First-principles data

At the r²SCAN level, neutral V_{Zn} (site 2 of 3) in Zn6MgO7 in Imm2, orthorhombic (28-atom simulation cell, with respect to the elemental phases) shows a defect formation energy of 6.14 eV.
According to r2SCAN+rVV10, neutral V_{O} (site 2 of 3) in Cr3Ca2O8 in C2/m, monoclinic (26-atom simulation cell, with respect to the elemental phases) (remark: doubtful: it includes the strain energy of another functional's geometry) has a defect formation energy of 3.29 eV.